DD-PBE0 on HSE06 geometries predicts that the Zn_In-Mg_In associate in cubic diindium trioxide (charge -1, spin 1/2, on the In site with 6 O at a mean 2.18 Å and the In site with 6 O at a mean 2.19 Å, about C1 symmetry, nucleus: In with 6 O at 2.13 to 2.25 Å, 4.8 Å from the atom with the most spin) (remark: this charge is never the stable one; the sign means little, as η is near 1) has an e²Qq/h of ¹¹⁵In of 103 MHz.